DFT results

With DD-r2SCAN, we obtain for a defect pair of fluorine in an interstitial position and a substitutional titanium impurity at the hafnium site in monoclinic HfO2 [No. 14] (ground-state structure at each charge state q) (remark: not checked against measurements) an algebraically smallest eigenvalue of Pij, the elastic dipole tensor, in the -1 charge state with EF at the valence-band edge (positive if the crystal expands) of -6.6 eV, an intermediate principal value of the elastic dipole tensor (positive = expansive) for charge state -1, Fermi level at the VBM of -3.7 eV and a P1 in the -1 charge state for EF = Ev (elastic dipole principal values ordered P1 ≥ P2 ≥ P3, positive for dilatation of the crystal) of 0.8 eV.
With r²SCAN, we obtain for interstitial Li in cubic Y2O3 [Ia-3] (in the lowest form on its migration path) (remark: not checked against measurements) an algebraically smallest eigenvalue of Pij, the elastic dipole tensor, in the +1 charge state with EF at the valence-band edge (positive if the crystal expands) of 2.1 eV, an intermediate principal value of the elastic dipole tensor (positive = expansive) for charge state +1, Fermi level at the VBM of 3.1 eV and a P1 in the +1 charge state for EF = Ev (elastic dipole principal values ordered P1 ≥ P2 ≥ P3, positive for dilatation of the crystal) of 5.2 eV.
Calculations on a defect pair of hydrogen in an interstitial position and a substitutional aluminum impurity at the hafnium site in monoclinic HfZrO4 [No. 7] (chemically ordered alloy, most stable configuration at every charge state) with DD-r2SCAN (remark: not checked against measurements) yield an algebraically smallest eigenvalue of Pij, the elastic dipole tensor, in the -2 charge state with EF at the valence-band edge (positive if the crystal expands) of -3.6 eV, an intermediate principal value of the elastic dipole tensor (positive = expansive) for charge state -2, Fermi level at the VBM of -1.3 eV and a P1 in the -2 charge state for EF = Ev (elastic dipole principal values ordered P1 ≥ P2 ≥ P3, positive for dilatation of the crystal) of 11.0 eV.
With r²SCAN, we obtain for a defect pair of hydrogen in an interstitial position and a gallium vacancy defect in GaN (ground-state structure at each charge state q) (remark: not checked against measurements) an algebraically smallest eigenvalue of Pij, the elastic dipole tensor, in the -2 charge state with EF at the valence-band edge (positive if the crystal expands) of -0.9 eV, an intermediate principal value of the elastic dipole tensor (positive = expansive) for charge state -2, Fermi level at the VBM of 1.0 eV and a P1 in the -2 charge state for EF = Ev (elastic dipole principal values ordered P1 ≥ P2 ≥ P3, positive for dilatation of the crystal) of 6.3 eV.
With r²SCAN, we obtain for a substitutional oxygen impurity at the nitrogen site in AlN (ground-state structure at each charge state q) (remark: not checked against measurements) an algebraically smallest eigenvalue of Pij, the elastic dipole tensor, in the +1 charge state with EF at the valence-band edge (positive if the crystal expands) of -4.1 eV, an intermediate principal value of the elastic dipole tensor (positive = expansive) for charge state +1, Fermi level at the VBM of -4.1 eV and a P1 in the +1 charge state for EF = Ev (elastic dipole principal values ordered P1 ≥ P2 ≥ P3, positive for dilatation of the crystal) of 4.6 eV.
With HSE06, we obtain for Y on Si's site in alpha-quartz SiO2 [P3221] (in its lowest form at each charge) (remark: the supercell may bias an open shell's anisotropy; not checked against measurements) a lowest principal value of the force dipole tensor at defect charge q = 0 (positive when it dilates the crystal) of -3.6 eV, an intermediate eigenvalue of the elastic dipole tensor in charge state 0 (positive for lattice expansion) of 2.7 eV and a highest principal component of the elastic dipole tensor, P_max (charge state 0, positive for expansion of the host) of 13.1 eV.
Calculations on a defect pair of oxygen in an interstitial position and fluorine in an interstitial position in zinc-blende SiGe (chemically ordered alloy, most stable configuration at every charge state) with DD-r2SCAN (remark: not checked against measurements) yield an algebraically smallest eigenvalue of Pij, the elastic dipole tensor, in the -1 charge state with EF at the valence-band edge (positive if the crystal expands) of 2.5 eV, an intermediate principal value of the elastic dipole tensor (positive = expansive) for charge state -1, Fermi level at the VBM of 4.8 eV and a P1 in the -1 charge state for EF = Ev (elastic dipole principal values ordered P1 ≥ P2 ≥ P3, positive for dilatation of the crystal) of 17.8 eV.
Calculations on hafnium in an interstitial position in Ge (at the global minimum of its migration energy profile) with r²SCAN (remark: this method missed its lab check) yield an algebraically smallest eigenvalue of Pij, the elastic dipole tensor, in the +2 charge state with EF at the valence-band edge (positive if the crystal expands) of 9.6 eV, an intermediate principal value of the elastic dipole tensor (positive = expansive) for charge state +2, Fermi level at the VBM of 9.6 eV and a P1 in the +2 charge state for EF = Ev (elastic dipole principal values ordered P1 ≥ P2 ≥ P3, positive for dilatation of the crystal) of 13.2 eV.
With HSE06, we obtain for a defect pair of an oxygen vacancy defect and a substitutional nitrogen impurity at the oxygen site in bixbyite In2O3 (ground-state structure at each charge state q) (remark: not checked against measurements) an algebraically smallest eigenvalue of Pij, the elastic dipole tensor, in the +1 charge state with EF at the valence-band edge (positive if the crystal expands) of 2.4 eV, an intermediate principal value of the elastic dipole tensor (positive = expansive) for charge state +1, Fermi level at the VBM of 4.7 eV and a P1 in the +1 charge state for EF = Ev (elastic dipole principal values ordered P1 ≥ P2 ≥ P3, positive for dilatation of the crystal) of 6.6 eV.
Calculations on a defect pair of a substitutional fluorine impurity at the oxygen site and a substitutional carbon impurity at the oxygen site in monoclinic Ga2O3 (ground-state structure at each charge state q) with r²SCAN (remark: not checked against measurements) yield an algebraically smallest eigenvalue of Pij, the elastic dipole tensor, in the +1 charge state with EF at the valence-band edge (positive if the crystal expands) of -3.1 eV, an intermediate principal value of the elastic dipole tensor (positive = expansive) for charge state +1, Fermi level at the VBM of 11.4 eV and a P1 in the +1 charge state for EF = Ev (elastic dipole principal values ordered P1 ≥ P2 ≥ P3, positive for dilatation of the crystal) of 13.4 eV.
Calculations on a defect pair of sodium in an interstitial position and a substitutional aluminum impurity in Si (ground-state structure at each charge state q) with HSE06 yield a lowest principal value of the force dipole tensor at defect charge q = 0 (positive when it dilates the crystal) of 11.1 eV, an intermediate eigenvalue of the elastic dipole tensor in charge state 0 (positive for lattice expansion) of 11.1 eV and a highest principal component of the elastic dipole tensor, P_max (charge state 0, positive for expansion of the host) of 12.3 eV.
With HSE06, we obtain for a substitutional antimony impurity at the lanthanum site in A-La2O3 (ground-state structure at each charge state q) (remark: not checked against measurements) an algebraically smallest eigenvalue of Pij, the elastic dipole tensor, in the -2 charge state with EF at the valence-band edge (positive if the crystal expands) of 10.0 eV, an intermediate principal value of the elastic dipole tensor (positive = expansive) for charge state -2, Fermi level at the VBM of 18.0 eV and a P1 in the -2 charge state for EF = Ev (elastic dipole principal values ordered P1 ≥ P2 ≥ P3, positive for dilatation of the crystal) of 23.4 eV.